Simulation summary

Compound; Symmetry; Method; Result
La1 Sb2 Sn1; C222₁; r2SCAN+rVV10; "electric field gradient (EFG) V_zz at lanthanum nuclei -3.73 ×10²¹ V/m²; electric field gradient asymmetry η at the lanthanum nucleus 0.27; magnitude of e²qQ/h at the La site 18.6 MHz; highest-frequency La NQR line 3.95 MHz; electric field gradient (EFG) V_zz at tin nuclei -5.74 ×10²¹ V/m²; electric field gradient asymmetry η at the tin nucleus 0.02"
La1 Mn1 P2 Rh1; I4̄m2; r2SCAN; "centroid of the occupied Rh 4d PDOS (E_F = 0) -3.39 eV; number of 3p electrons per phosphorus atom in filled states 3.7; centroid of the occupied P 3p PDOS (E_F = 0) -4.20 eV"
Br6 Mn1 Na1 Tl1; P312; r2SCAN+U+rVV10; "Mn–Br nearest-neighbor distance 2.69 angstrom; Tl–Br nearest-neighbor distance 2.79 angstrom; Na–Br nearest-neighbor distance 2.84 angstrom"
Al2 Fe1 Mn1; Pmmm; r2SCAN; formation energy from the elements -0.3 eV/atom
Cs2Cu2CrS4; P42/mcm; r2SCAN; "number of 3p electrons per sulfur atom in filled states 4.9; barycentre of the filled part of the S 3p band referenced to the valence band edge E_v -3.59 eV"
Mg5Ta3N8; R-3m; r2SCAN; "interband part of Im ε(ω) at a photon energy of 0.5 eV 3.8; interband part of Im ε(ω) at a photon energy of 0.75 eV 0.86; interband part of Im ε(ω) at a photon energy of 1 eV 0.27; interband part of Im ε(ω) at a photon energy of 1.25 eV 0.13; interband part of Im ε(ω) at a photon energy of 1.5 eV 0.69; interband part of Im ε(ω) at a photon energy of 2 eV 0.73"
Rb3Na2UF9; P-3m1; HSE06; highest U on-site moment magnitude within atom-centered spheres 1.66 Bohr magnetons
Cs1 Mo1 O6 Ta1; Imma; r2SCAN; "electron effective mass along the a axis 1.3 m₀; electron effective mass along the c axis 5.3 m₀; electron m* (∥ b) 7.8 m₀"